compound  symmetry  functional  result
HgTlInSnI4  Cm, no. 8  r²SCAN  V/N 39 A^3/atom
SrPb2Bi  P4/mmm, no. 123  r²SCAN  lowest q = 0 optical phonon frequency ν_opt (minus sign if imaginary) 10.17 1/cm